Calculated properties

According to DFT (LDA), CdHgTe2 (space group P3m1) has a unit cell dimension a of 4.548 Å and a lattice constant c of 7.463 Å. At the DFT-PBEsol level, AlBP2 (space group C2/m) shows a unit cell dimension a of 11.87 Å, a unit-cell parameter b of 3.420 Å, a lattice constant c of 6.207 Å, a ρ of 2.662 g/cm³, a mean nearest-neighbour distance of 2.008 Å and a conventional unit cell angle β of 99.02 deg. According to DFT-PBE, CaPbTi2O6 (space group Pmm2) has a unit cell dimension a of 3.750 Å, a unit-cell parameter b of 7.623 Å, a lattice constant c of 4.748 Å, a ρ of 5.370 g/cm³, a mean nearest-neighbour distance of 1.973 Å and a mean interatomic distance between calcium and its 8 nearest neighbouring atoms of 2.529 Å. At the DFT-PBEsol level, Cd substituting for In in Pt5InP (space group P4/mmm) (1 in 4) shows a unit cell dimension a of 3.940 Å, a lattice constant c of 6.997 Å, a mean distance between the dopant and its 12 nearest neighbours of 2.843 Å and a change in cell volume per atom of -0.148 %. According to DFT-r2SCAN, the point defect Se_Sb (site 2 of 5) in InGa6As2Sb5 (space group R3m) (5% Se substitution) has a unit cell dimension a of 4.291 Å, a lattice constant c of 73.46 Å, a mean distance between the dopant and its 4 nearest neighbours of 2.612 Å and a change in cell volume per atom of -0.139 %. At the DFT-PBEsol level, the point defect Ga_Ge (site 2 of 5) in Ge5Si5C2 (space group Pm) (substitution level 1/20) shows a unit cell dimension a of 6.406 Å, a unit-cell parameter b of 3.616 Å, a lattice constant c of 9.219 Å, a mean distance between the dopant and its 4 nearest neighbours of 2.331 Å and a change in cell volume per atom of -0.131 %. At the DFT-PBE level, the point defect O_C in Ta2Nb3CN4 (space group P3m1) (substitution level 1/4) shows a unit cell dimension a of 2.969 Å, a lattice constant c of 14.44 Å, a mean distance between the dopant and its 6 nearest neighbours of 2.265 Å and a change in cell volume per atom of -0.232 %. At the DFT-PBE level, GaAl5As6 (space group P3m1) shows a unit cell dimension a of 4.061 Å and a lattice constant c of 19.87 Å.